Calculated properties

compound & symmetry & case & theory & remark & result \\
\hline
C2 Ge1 Si2 & #166 & - & r²SCAN & - & average volume per atom 14 A^3/atom \\
Hf1 O7 Si2 V1 & #5 & - & AM05 & - & net spin moment 0.3 Bohr magnetons per atom \\
tungsten vanadium sulfide (WV$_3$S$_8$) & #187 & fixed WMo$_3$S$_8$ cell & r2SCAN+D3(BJ) & without LO-TO splitting & top zone-centre optical mode 448 1/cm \\
Ta-V-Ir-Al compound TaVIr$_6$Al$_4$ & #139 & +2.4% [001] uniaxial strain, lateral dimensions fixed & SevenNet-0 (machine-learned potential) & - & strain energy per atom 5.960 meV/atom; uniaxial stress (+ tensile, − compressive) 5.345 GPa \\
GaAl3AsP3 & P3m1 & - & HISS+SOC & - & computed lowest direct bandgap 2.640 eV \\
Hf-W-In compound Hf$_2$WIn & #123 & - & PBEsol & - & minimum optical phonon frequency ω$_{min}$ at the Γ point (imaginary modes negative) 99.79 1/cm; phonon-limited basal-plane resistivity at 300 K 24.49 μΩ-cm; ρ$_{ph}$(300 K) along c 36.92 μΩ-cm; e-ph coupling constant 0.414; electronic mean free path at T = 300 K 6.114 nm \\
HfMoN2 & P312 & - & r2SCAN-L & - & average DOS within approximately ±0.4 eV of the Fermi level 0.332 states/eV per atom \\
InGaP2O8 & C2 & - & PBEsol & - & formation energy from the elements -2.1 eV atom⁻¹ \\
Ga5 P4 Sb1 & #160 & - & PBEsol & - & C$_{44}$ 39.27 GPa; polycrystalline Poisson's ratio ν (Hill average) 0.255; empirical-model Hv 6.538 GPa; longitudinal wave speed c$_L$ in a polycrystal 5.375 km s⁻¹; v$_t$ (polycrystal) 3.083 km s⁻¹; Debye temperature Θ$_D$ from the average sound velocity 365.8 K \\
yttrium zirconium nitride (Y$_2$ZrN$_3$) & #139 & - & PBEsol & - & average DOS within approximately ±0.2 eV of the Fermi level 0.184 states/eV per atom; shear modulus (VRH average) 145.4 GPa; Young's modulus (Voigt–Reuss–Hill average) 350.3 GPa; C$_{11}$ 381.6 GPa; C$_{12}$ 124.3 GPa; C$_{13}$ 86.04 GPa \\
Sr-La-Pt-Ga compound SrLaPt$_2$Ga$_2$ & #164 & - & MACE-MPA-0 (machine-learned potential) & - & average volume per atom 24 A^3/atom \\
Mn-Fe-Pt compound MnFe$_2$Pt & #139 & - & r²SCAN & not the ground state & C$_{33}$ 243.4 GPa; C$_{44}$ 74.03 GPa; maximum spin magnetic moment on a single atom 3.692 Bohr magnetons \\